Calculated properties

At the PET-OMat-S+D3(BJ) (machine-learned potential) level, Sr2Ca6SiGe3 [Pm] shows an arithmetic mean of the Voigt and Reuss shear moduli of 22.77 GPa, a Young's modulus (Voigt–Reuss–Hill average) of 56.63 GPa, a maximum zone-centre vibrational frequency of the computational cell of 258.6 1/cm, a mixing energy relative to SrCa3Ge2 and SrCa3Si2 in the Pmc21 structure of 0.475 meV/atom, an isotropic Poisson ratio (VRH) of 0.244 and a v_L (polycrystal) of 4.544 km/s.